Simulation summary

MoWS4, sheet by DFT-PBE → ionization potential (IP) 5.83 eV
Hf2ZrCN2 in Imm2, #44, point defect V_Hf (q = 0) (site 2 of 2), biaxially strained by -1% in the (001) plane (ordered-cell indices), supercell of 30 atoms, chemical potentials of the pure elements by DFT (LDA) → formation energy E_f 4.96 eV
(110) RuCoGa2 surface in P4/mmm, #123, 4.1 Å thick film by DFT-PBEsol → electronic DOS g(EF) 1.681 states/eV per atom
CeNiAs in P63/mmc by SevenNet-0 (machine-learned potential) → lowest zone-center optical phonon frequency (negative if imaginary) 16.02 1/cm
ZrTaN2 in P-6m2, #187 by DFT-PBE → density of electronic states g(E) within roughly 0.4 eV on either side of the Fermi level 0.358 states/eV per atom
ε-Ti2N in P42/mnm, (100) surface, 7.4 Å film by DFT-PBE → nearest-neighbor distance averaged over all atoms 2.045 Å, separation of the film's two opposite outermost atomic planes 6.348 Å, minimum distance between any two atoms 1.976 Å
CsPbBrCl2 in P4/mmm by MACE-MPA-0 (machine-learned potential) → Debye temperature derived from elastic moduli 145.2 K
(11-20) SrAl2Si2 surface in P-3m1, #164, 6.3 Å thick film by DFT-PBE → nearest-neighbor distance averaged over all atoms 2.623 Å, separation of the film's two opposite outermost atomic planes 4.530 Å, minimum distance between any two atoms 2.458 Å
BaAl4 in I4/mmm, #139 by PET-OMat-S (machine-learned potential) → average volume per atom 23.8 Å³/atom
MgZnO2 in R3m, #160, point defect O_i (q = 0), 28-atom supercell by PBE+D3(BJ) → theoretical maximum gap around the Fermi energy 1.888 eV, theoretical E_gap (HOMO-LUMO) 1.888 eV [measured: Mg0.5Zn0.5O (alloy): band gap = 4.5 eV (film, metastable solid solution)]
Mg4SnSiO8 in F-43m by SevenNet-0 (machine-learned potential) → formation energy from the elements -2.50 eV/atom
Ta2NbIr in Fm-3m, #225, point defect Ir_Nb (q = 0), 32-atom supercell, referenced to the pure elements by r2SCAN+rVV10 (remark: doubtful: it includes the strain energy of another functional's geometry) → formation energy E_f 0.45 eV
(10-11) mitrofanovite Pt3Te4 surface in R-3m, #166, 3.4 Å thick film by DFT-PBE → density of electronic states g(E) within roughly 0.2 eV on either side of the Fermi level 0.288 states/eV per atom
SrCaCd4Sb4 in P-3m1, #164 by DFT-PBEsol → average volume per atom 28.8 Å³/atom
(110) Ti2Cd surface in I4/mmm, #139, 10.1 Å thick film by DFT-PBE → work function 3.87 eV
(0001) Nb2WMo2 surface in R-3m, #166, 4.6 Å thick film by DFT-r2SCAN → density of electronic states g(E) within roughly 0.2 eV on either side of the Fermi level 1.065 states/eV per atom
(11-20) VNbN2 surface in P-6m2, #187, 4.3 Å thick film by DFT-PBEsol → density of electronic states g(E) within roughly 0.2 eV on either side of the Fermi level 0.869 states/eV per atom
Ti2AgCu in P4mm, #99, point defect Nb_Ti (next to 2 Ag, 4 Cu and 8 Ti), 1 out of 16 by DFT-r2SCAN → substitution energy E_sub 0.42 eV
(11-20) EuGe2-type strontium digermanide surface, 4.1 Å thick film by DFT-HSE06 → CBM depth below vacuum 3.52 eV
cubic germanium monotelluride by DFT-PBE → theoretical bandgap 0.16 eV [measured: GeTe (amorphous): optical gap = 0.7 eV (amorphous)]
Al2GaP3 in P3m1, #156, point defect Al_i (q = 0), 24-atom supercell by DFT-PBE (remark: doubtful: the moment doesn't fit the electron count, so bands are partly filled on this k-mesh) → theoretical maximum gap around the Fermi energy 0.533 eV, theoretical E_gap (HOMO-LUMO) 0.000 eV
(0001) beta-germanium(IV) nitride surface, 6.2 Å thick film by DFT (LDA) → CBM depth below vacuum 5.23 eV
TiCuAl4 in I4/mmm, #139, point defect Pb_Al, 1 out of 16 by DFT-PBEsol → a-axis length 6.341 Å, unit cell dimension c 5.541 Å, ⟨dNN⟩ (dopant site, 6-fold coordination) 2.774 Å, atomic volume change ΔΩ/Ω0 1.540 %
hcp Li in P63/mmc by WC → density of electronic states g(E) within roughly 0.4 eV on either side of the Fermi level 0.461 states/eV per atom